DFT results

germanium disulphide (GeS2) in No. 122, +1% biaxial strain in the (100) plane
functional: PBEsol
remark: doubtful
hole mass (harmonic mean over directions): 0.578 m_e

NaC9H7O7 in No. 2
functional: HSE06
remark: doubtful
hole mass (harmonic mean over directions): 2.327 m_e